First-principles data

Li3Te4SbO12 (space group P1); GGA-PBE; calculated density: 4.744 g/cc; mean nearest-neighbor separation: 1.927 Å; length of lattice vector a: 5.686 Å; lattice parameter b: 6.580 Å; unit-cell edge length c: 8.011 Å; ⟨d⟩ from the Sb site to its 5 NNs: 2.025 Å